Co2AlSi2 [P-3m1], Ir_{Al}, 1 in 6; LDA; average DOS within approximately ±0.4 eV of the Fermi level 0.476 states/eV per atom
Y2SnC [P6_3/mmc], (10-10)-oriented surface, 9.3 Å film; PBEsol; average DOS within approximately ±0.2 eV of the Fermi level 0.443 states/eV per atom
ordered YTe0.5Se0.5 [P6_3/mmc], neutral Te_{Se}, 32-atom cell, from the pure elements; r2SCAN; ΔEf 1.2 eV
Ti4Fe5Al [P4/mmm]; TM; average DOS within approximately ±0.4 eV of the Fermi level 0.561 states/eV per atom